{"formula": "AuRbS", "case": "slab cut parallel to the (100) plane, approximately 10 Å thick, with Tl on the outermost Au sites", "xc": "hybrid DFT (HSE06)", "E_vac − E_VBM [eV]": 5.0}